* wurtzite aluminium nitride, Be$_\text{Al}$-Vac$_\text{Al}$ associate, spin magnetic moments of 2 and 1 μB in charge states +2 and +1, respectively: DD-r²SCAN (remark: the same atoms are lower as another defect; such values missed their lab check) relaxation energy (charge +2, from the geometry of charge +1) 0.84 eV, Huang Rhys factor (charge +2, from the geometry of charge +1) 12, effective phonon energy (charge +2, along the +2/+1 configuration coordinate) 63 meV, relaxation energy (charge +1, from the geometry of charge +2) 0.81 eV, Huang Rhys factor (charge +1, from the geometry of charge +2) 11, effective phonon energy (charge +1, along the +2/+1 configuration coordinate) 66 meV
* polar orthorhombic (Pca21) Hf0.5Zr0.5O2 with Ce on 9.38% of the cation sites, stress-free, one quasi-random Zr15Hf14Ce3O64 cell: r²SCAN+rVV10 mean Bader charge of Ce 2.41 e, mean Bader charge of Hf 2.73 e, mean Bader charge of Zr 2.69 e, mean Bader charge of O -1.34 e
* the gas-phase reaction Li(NEtMe) → Li + NEtMe: PBE0-D3(BJ) Li-N distance to the leaving ligand in the reactant 1.744 Å, total Wiberg-Mayer bond order to the leaving ligand 0.28, relaxed force constant of the bond that breaks 179 N/m, Bader charge on the leaving ligand in the reactant -0.90 e, electronic dissociation energy to unrelaxed fragments 230 kJ/mol
* SrTiO$_{3}$ (perovskite, 8 f.u.) with Y-for-Ti substitution (×1) and interstitial H (×1), most favorable arrangement found, cell and ions relaxed, space group P1, referred to pseudo-cubic axes a ≤ b ≤ c: DFT-LDA (remark: not checked against measurements) lattice constant a 3.853 Å, lattice constant b 3.890 Å, lattice constant c 3.994 Å, volume per formula unit 59.86 Å³, mean bond angle at the anions that join octahedra 163.7 degrees, largest deviation of a cell angle from 90° 0.2 degrees
* Si3N4, recoiling N atom, β-Si3N4 structure, off the threefold axes, bonded to 3 Si, 182-atom cell at 0 K, kicked about 3° off [11-20], 60° from pointing at a bonded neighbour, on a line that passes 1.4 Å from the N atom 2.5 Å ahead: r²SCAN molecular dynamics farthest excursion of the struck atom (after a recoil of 11.9 eV) 1.56 Å, farthest excursion of the struck atom (after a recoil of 14.3 eV) 1.78 Å, farthest excursion of the struck atom (after a recoil of 17.2 eV) 2.57 Å, farthest excursion of the struck atom (after a recoil of 20.6 eV) 3.31 Å, farthest excursion of the struck atom (after a recoil of 22.6 eV) 3.72 Å, farthest excursion of the struck atom (after a recoil of 24.8 eV) 5.13 Å
* SnSe$_{2}$ on GaSe (antiparallel heterobilayer, AbbA BaC stacking), bottom-up stacking notation, uppercase anions, strained into a commensurate 1×1 cell: DFT-LDA (remark: not checked against measurements) interlayer spacing between the facing atomic planes 3.009 Å, electrostatic potential step (vacuum above minus below) -104.7 mV, interlayer shear mode of rigid layers 14.7 cm-1, interlayer breathing mode of rigid layers 27.3 cm-1
* Si–O bond cleavage in Si(OH)$_{3}$-OTi(OH)$_{3}$ (titanium silicate cluster model) by HF$_{2}$⁻ in aqueous solution, associative pathway, 3 additional explicit waters, etchant concentration 1 mol/L: ωB97M-V/SMD//B3LYP-D4 (remark: this method missed its lab check; includes the metal's uptake of water; the metal may hold too few waters; forms with a further bridge, which can be much lower, were left out) Gibbs energy of the reactant complex relative to the separated reactants (25 °C) -5.3 kJ/mol, Gibbs energy of the first transition state relative to the separated reactants (Si-F forms and H transfer, 25 °C) 44.1 kJ/mol, Gibbs energy of the intermediate relative to the separated reactants (adduct, 25 °C) 18.1 kJ/mol, Gibbs energy of the second transition state relative to the separated reactants (Si-O breaks, 25 °C) 33.0 kJ/mol, Gibbs energy of the product complex relative to the separated reactants (25 °C) 7.2 kJ/mol
* zinc blende SiGe, Mn$_\text{i}$, ordered alloy, total magnetic moment 4 μB for q = +1 and 3 μB for q = 0: HSE06 hybrid DFT (remark: the spin is unsure; such values missed their lab check) relaxation energy (charge +1, from the geometry of charge 0) 0.09 eV, Huang Rhys factor (charge +1, from the geometry of charge 0) 5.3, effective phonon energy (charge +1, along the +1/0 configuration coordinate) 17 meV, relaxation energy (charge 0, from the geometry of charge +1) 0.08 eV, Huang Rhys factor (charge 0, from the geometry of charge +1) 4.7, effective phonon energy (charge 0, along the +1/0 configuration coordinate) 17 meV
* clean Ru(0001), O atom (in C3NiO3; bonded to C; O-C 1.14 Å) of the adsorbed product of the step Ni(CO)4 → Ni(CO)3* + CO*, coverage = 0.99/nm2: RPBE ΔSCF on r²SCAN+rVV10 geometries (remark: not checked against measurements; the product may have lower forms) core-level O 1s binding-energy shift (relative to O bonded to C in gaseous Ni(CO)4, after adding the adsorbate-free surface's work function) -2.91 eV
* hexagonal tungsten monocarbide (space group P$\bar{6}$m2), free-standing 0.61 nm diameter [0001] nanowire, 8 atoms per unit cell, composition W$_{4}$C$_{4}$: PBEsol + non-self-consistent spin-orbit coupling on rescaled r²SCAN geometries (remark: partly reconstructed from the ideal cut; functionals differ widely on its moments; run without spin, though it may be magnetic) density of states at the Fermi level 0.564 states/(eV atom)
* the Σ89 (13 3 0)[001] symmetric tilt grain boundary in bcc W: LAK + Landauer transport (remark: the same calculation in r2SCAN missed its lab check) specific resistance 1.12 fΩ m², mean electron reflection probability 46.5 %, Landauer conductance per area 0.4151 ×10¹⁵ S/m²
* the aqueous cleavage of the Si-N bond of Si(NH2)2F-NHSiH3 (a cluster model of silicon nitride) by H2O2 (keeping its O-O bond), 3 further explicit waters, etchant at 1 mol/L, associative path: ωB97M-V/C-PCM//B3LYP-D4 (remark: this method missed its lab check) Gibbs energy of the fifth transition state relative to the separated reactants (Si-O forms, 25 °C) 37.6 kJ/mol, Gibbs energy of the fifth intermediate relative to the separated reactants (adduct, 25 °C) -29.2 kJ/mol, Gibbs energy of the sixth intermediate relative to the separated reactants (adduct, 25 °C) 4.9 kJ/mol, Gibbs energy of the seventh transition state relative to the separated reactants (H transfer, 25 °C) 12.4 kJ/mol, Gibbs energy of the seventh intermediate relative to the separated reactants (adduct, 25 °C) 1.0 kJ/mol, Gibbs energy of the eighth transition state relative to the separated reactants (Si-N breaks, 25 °C) 11.2 kJ/mol